formula, symmetry, method, remark, net magnetic moment μ [Bohr magnetons per atom]
Hf2ZnGa5, P4/mmm, GGA-PBE, -, 0.00
Ni3Fe3O8, Imm2, r²SCAN, -, 0.43
PtNiLiO4, "Imma, orthorhombic", r²SCAN+U, the magnetic order is undecided, 0.00
CoCeB4, "Cmmm, orthorhombic", GGA-PBE, -, 0.00